Computed values

Mn substitution for Mo at the (114)[1-10] symmetric tilt GB in C11b-type MoSi2, Γ = 1/0.81 atoms/nm²
functional: PBEsol
remark: not checked against measurements
ΔE_seg for the lowest-energy segregation site, bulk MoSi2 substitutional reference (negative = attractive): -0.66 eV

S-for-Mo substitution at the coincidence interface of Ru(0001) on tetragonal MoSi2(110), replacing the most compressed Mo, coverage one solute atom per 1.24 nm², 7:19 matching of surface cells, rotation 4.2°, Ru strain 1.6% and 1.3%
functional: r2SCAN
remark: not checked against measurements; an idealized interface, with no sites tried inside the Ru
segregation energy from substitutional solution in the MoSi2 bulk (negative when the solute is bound): -2.53 eV

substitutional S on Mo sites at the MoSi2(110)/TaN(0001) interface (tetragonal MoSi2, N-terminated WC-type TaN), one impurity atom per 0.71 nm², near-coincidence match of 4:9 surface cells, in-plane rotation 0.1°, misfit accommodated by straining TaN 2.8% and 2.5%
functional: PBEsol
remark: not checked against measurements; an idealized interface, with no sites tried inside the TaN
ΔE_seg for the lowest-energy segregation site, bulk MoSi2 substitutional reference (negative = attractive): -4.18 eV

Al substituting for Mo at the coincidence interface of tetragonal MoSi2(110) with O-terminated α-quartz SiO2(0001), substituting for Mo on the interface plane, one solute atom per 1.59 nm², matched at 9:7 surface cells, rotated by 19°, SiO2 strained by 4.4% and 4%
functional: r2SCAN
remark: not checked against measurements; an idealized interface, with no sites tried inside the SiO2; the partner has distorted
segregation energy from substitutional solution in the MoSi2 bulk (negative when the solute is bound): -4.73 eV

S substituted for Si at the coincidence interface of tetragonal MoSi2(110) and the Si-terminated 3C-SiC(111) surface, one impurity atom per 0.71 nm², near-coincidence match of 4:9 surface cells, in-plane rotation 0.1°, misfit accommodated by straining SiC -2% and -2.3%
functional: PBEsol
remark: not checked against measurements; an idealized interface, with no sites tried inside the SiC
ΔE_seg for the lowest-energy segregation site, bulk MoSi2 substitutional reference (negative = attractive): -1.73 eV

Cl substituting for Si at the coincidence interface of tetragonal MoSi2(110) with bilayer graphene, solute coverage of one atom per 0.71 nm², surface unit cells matched 4:13, relative rotation 13.9°, 2.1% and 1.8% strain on graphene
functional: rev-vdW-DF2
remark: not checked against measurements; an idealized interface, with no sites tried inside the graphene; the solute relaxes over 1 Å off that site
ΔE_seg for the lowest-energy segregation site, bulk MoSi2 substitutional reference (negative = attractive): -3.30 eV